Calculated properties

According to r2SCAN+rVV10, the removal of one surface atom as H2O(g) on initially clean Cu2O(111) with 9.7 adsorbed HCl molecules per nm² (periodic surface cell, 1.24 nm² in area) (remark: not checked against measurements; a rebuilt layer, which a real surface needn't reach; an upper bound) has an E_removal (easiest site found, any ligands from the surface) of 0.85 eV. According to RPBE//r2SCAN+rVV10, the removal of one surface atom as SiO(g) on initially bare Si0.5Ge0.5(100), with buckled dimers (p(2×2)), after adsorbing 13.1 O per nm² (1.23 nm² cell) (remark: not checked against measurements; a rebuilt layer, which a real surface needn't reach; an upper bound; one random arrangement of the alloy) has an E_removal (easiest site found, any ligands from the surface) of 4.04 eV. At the r2SCAN+rVV10 level, the removal of one surface atom as Zr(g) on initially bare ZrN(100), after replacing 4.8 N per nm² by O (0.84 nm² cell) (remark: not checked against measurements; an upper bound) shows an E_removal (easiest site found, any ligands from the surface) of 7.30 eV. At the RPBE//r2SCAN+rVV10 level, the removal of one surface atom as SiF(g) on HF/Si(111)-(2×2) (adatoms plus rest atoms) at 0.7 HF nm⁻², from the clean surface (periodic surface cell, 1.53 nm² in area) (remark: not checked against measurements; a rebuilt layer, which a real surface needn't reach; an upper bound) shows an E_removal (easiest site found, any ligands from the surface) of 5.39 eV. According to r2SCAN+rVV10, the removal of one surface atom as HfF4(g) on F-modified m-HfO2(001) with 7.6 nm⁻² bridge-bonded F, after 2:1 F-for-O substitution of 5.7 O nm⁻² (periodic surface cell, 1.05 nm² in area) (remark: not checked against measurements; an upper bound; the starting surface has a lower form) has an E_removal (easiest site found, any ligands from the surface) of 3.83 eV. According to rev-vdW-DF2//r2SCAN+rVV10, the removal of one surface atom as Ru(g) on Cl/RuAl(110) with 16.0 Cl atoms nm⁻² adsorbed on the originally clean surface (periodic surface cell, 1.00 nm² in area) (remark: not checked against measurements; a rebuilt layer, which a real surface needn't reach; an upper bound; r2SCAN+rVV10's magnetism here may be an artefact) has an E_removal (easiest site found, any ligands from the surface) of 7.86 eV. According to rev-vdW-DF2//r2SCAN+rVV10, the removal of one surface atom as Au(g) on Cl-adsorbed Au(100) (θ = 5.9 Cl/nm², initially adsorbate-free surface) (periodic surface cell, 1.34 nm² in area) (remark: not checked against measurements; an upper bound) has an E_removal (easiest site found, any ligands from the surface) of 3.65 eV. At the RPBE//r2SCAN+rVV10 level, the removal of one surface atom as CCl4(g) on Cl-covered 4H-SiC(11-20) (bare starting surface, 7.5 Cl nm⁻²) (periodic surface cell, 1.07 nm² in area) (remark: not checked against measurements; an upper bound) shows an E_removal (easiest site found, any ligands from the surface) of 5.86 eV. At the HSE06//r2SCAN+rVV10 level, the removal of one surface atom as NH3(g) on initially adsorbate-free β-Si3N4(0001) surface in a rearranged configuration, carrying adsorbed H at 4.0/nm² (periodic surface cell, 1.50 nm² in area) (remark: not checked against measurements; an upper bound) shows an E_removal (easiest site found, any ligands from the surface) of 6.70 eV. According to rev-vdW-DF2//r2SCAN+rVV10, the removal of one surface atom as GeF4(g) on Ge(111):H, one H on each top Ge atom, after substituting F for 4.8 H per nm² (periodic surface cell, 1.25 nm² in area) (remark: not checked against measurements; an upper bound) has an E_removal (easiest site found, any ligands from the surface) of 3.50 eV. At the rev-vdW-DF2//r2SCAN+rVV10 level, the removal of one surface atom as NbO2(g) on O-adsorbed Nb(110) (θ = 3.3 O/nm², initially adsorbate-free surface) (periodic surface cell, 0.92 nm² in area) (remark: not checked against measurements; an upper bound) shows an E_removal (easiest site found, any ligands from the surface) of 9.09 eV. At the RPBE//r2SCAN+rVV10 level, the removal of one surface atom as GaF(g) on F/GaAs(110) with 3.0 F atoms nm⁻² adsorbed on the originally clean surface (periodic surface cell, 1.35 nm² in area) (remark: not checked against measurements; a rebuilt layer, which a real surface needn't reach; an upper bound) shows an E_removal (easiest site found, any ligands from the surface) of 1.42 eV. According to RPBE//r2SCAN+rVV10, the removal of one surface atom as SiBr4(g) on reconstructed C54 TiSi2(001) slab with 15.3 Br per nm² adsorbed (periodic surface cell, 1.57 nm² in area) (remark: not checked against measurements; a lower structure may exist; a rebuilt layer, which a real surface needn't reach; an upper bound; r2SCAN+rVV10's magnetism here may be an artefact) has an E_removal (easiest site found, any ligands from the surface) of -0.98 eV. At the rev-vdW-DF2//r2SCAN+rVV10 level, the removal of one surface atom as RhCl3(g) on Cl-adsorbed Rh(100) (θ = 10.5 Cl/nm², initially adsorbate-free surface) (periodic surface cell, 1.15 nm² in area) (remark: not checked against measurements; an upper bound; its electronic state is in doubt; r2SCAN+rVV10's magnetism here may be an artefact) shows an E_removal (easiest site found, any ligands from the surface) of 3.60 eV. According to r2SCAN+rVV10, the removal of one surface atom as AlF3(g) on AlN(10-10) with 8.6 × 10¹⁴ HF cm⁻² adsorbed, terminated by one F on each top Al and one H on each top N (periodic surface cell, 0.93 nm² in area) (remark: not checked against measurements; a rebuilt layer, which a real surface needn't reach; an upper bound) has an E_removal (easiest site found, any ligands from the surface) of 3.04 eV. According to r2SCAN+rVV10, the removal of one surface atom as MgBr2(g) on hydroxylated MgO(111), with 13.1 bridging OH per nm², after replacing 9.8 OH per nm² by Br (0.92 nm² cell) (remark: not checked against measurements; a rebuilt layer, which a real surface needn't reach; an upper bound) has an E_removal (easiest site found, any ligands from the surface) of 2.03 eV. At the rev-vdW-DF2//r2SCAN+rVV10 level, the removal of one surface atom as CF4(g) on initially bare diamond(100), with symmetric dimers (2×1), after adsorbing 7.9 HF per nm² (periodic surface cell, 1.01 nm² in area) (remark: not checked against measurements; an upper bound; r2SCAN+rVV10's magnetism here may be an artefact) shows an E_removal (easiest site found, any ligands from the surface) of 8.45 eV. According to RPBE//r2SCAN+rVV10, the removal of one surface atom as SrF2(g) on rearranged form of hydroxylated tetragonal SrTiO3(001), SrO-ended, with OH that bridge two Sr and lattice OH, after replacing 6.6 OH per nm² by F (1.21 nm² cell) (remark: not checked against measurements; an upper bound) has an E_removal (easiest site found, any ligands from the surface) of 2.79 eV. According to r2SCAN+rVV10, the removal of one surface atom as H2O(g) on rearranged fluorinated (0001) surface of hexagonal La2O3, with F, after uptake of 5.0 HF per nm² (periodic surface cell, 1.20 nm² in area) (remark: not checked against measurements; a rebuilt layer, which a real surface needn't reach; an upper bound) has an E_removal (easiest site found, any ligands from the surface) of 1.51 eV. At the HSE06//r2SCAN+rVV10 level, the removal of one surface atom as NH3(g) on GaN(10-10) terminated by one OH per top Ga and one H per top N, loaded with 4.1 HF/nm² (periodic surface cell, 0.99 nm² in area) (remark: not checked against measurements; a rebuilt layer, which a real surface needn't reach; an upper bound) shows an E_removal (easiest site found, any ligands from the surface) of 0.51 eV. At the RPBE//r2SCAN+rVV10 level, the removal of one surface atom as Ag(g) on O-adsorbed Ag(111) (θ = 10.4 O/nm², initially adsorbate-free surface) (periodic surface cell, 0.86 nm² in area) (remark: not checked against measurements; a rebuilt layer, which a real surface needn't reach; an upper bound) shows an E_removal (easiest site found, any ligands from the surface) of 2.15 eV. According to HSE06//r2SCAN+rVV10, the removal of one surface atom as WO2F2(g) on initially bare monoclinic WO3(001), after adsorbing 2.8 HF per nm² (1.08 nm² cell) (remark: not checked against measurements; an upper bound) has an E_removal (easiest site found, any ligands from the surface) of 2.84 eV. According to r2SCAN+rVV10, the removal of one surface atom as SiF4(g) on CoSi2(111) with Si–Co–Si trilayer termination and 3.6 F atoms nm⁻² adsorbed on the initially clean surface (periodic surface cell, 1.10 nm² in area) (remark: not checked against measurements; an upper bound) has an E_removal (easiest site found, any ligands from the surface) of 2.21 eV. According to rev-vdW-DF2//r2SCAN+rVV10, the removal of one surface atom as GaBr3(g) on reconstructed clean β-Ga2O3(010) surface after adsorption of 7.3 HBr molecules per nm² (periodic surface cell, 1.37 nm² in area) (remark: not checked against measurements; a rebuilt layer, which a real surface needn't reach; an upper bound) has an E_removal (easiest site found, any ligands from the surface) of 1.26 eV. At the r2SCAN+rVV10 level, the removal of one surface atom as H2O(g) on hydroxylated α-Al2O3(1-102), with 4.1 terminal OH and 4.1 bridging OH per nm², after adsorbing 4.9 HCl per nm² (periodic surface cell, 1.22 nm² in area) (remark: not checked against measurements; an upper bound; the starting surface has a lower form) shows an E_removal (easiest site found, any ligands from the surface) of 1.17 eV. At the rev-vdW-DF2//r2SCAN+rVV10 level, the removal of one surface atom as Nb(g) on initially bare (100) surface of NbN after N→O exchange of 7.7 per nm² (periodic surface cell, 0.78 nm² in area) (remark: not checked against measurements; a rebuilt layer, which a real surface needn't reach; an upper bound) shows an E_removal (easiest site found, any ligands from the surface) of 8.67 eV. At the rev-vdW-DF2//r2SCAN+rVV10 level, the removal of one surface atom as GeBr4(g) on HBr/GeO2(110) (rutile, 8.4 molecules nm⁻² adsorbed on the clean surface) (periodic surface cell, 1.07 nm² in area) (remark: not checked against measurements; a rebuilt layer, which a real surface needn't reach; an upper bound; sensitive to the slab's thickness) shows an E_removal (easiest site found, any ligands from the surface) of 1.08 eV. At the RPBE//r2SCAN+rVV10 level, the removal of one surface atom as Pd(g) on F-adsorbed Pd(111) (θ = 11.4 F/nm², initially adsorbate-free surface) (periodic surface cell, 0.79 nm² in area) (remark: not checked against measurements; a rebuilt layer, which a real surface needn't reach; an upper bound; its electronic state is in doubt; r2SCAN+rVV10's magnetism here may be an artefact) shows an E_removal (easiest site found, any ligands from the surface) of 2.91 eV. At the r2SCAN+rVV10 level, the removal of one surface atom as Mo(g) on N-adsorbed Mo(211) (θ = 4.1 N/nm², initially adsorbate-free surface) (periodic surface cell, 0.97 nm² in area) (remark: not checked against measurements; a rebuilt layer, which a real surface needn't reach; an upper bound; r2SCAN+rVV10's magnetism here may be an artefact) shows an E_removal (easiest site found, any ligands from the surface) of 6.69 eV. According to rev-vdW-DF2//r2SCAN+rVV10, the removal of one surface atom as SiF4(g) on rearranged configuration of F-bearing a-SiO2 after HF adsorption at 4.1 molecules/nm² (periodic surface cell, 1.45 nm² in area) (remark: not checked against measurements; a rebuilt layer, which a real surface needn't reach; an upper bound; one patch of a glass that a learned potential made) has an E_removal (easiest site found, any ligands from the surface) of 1.74 eV.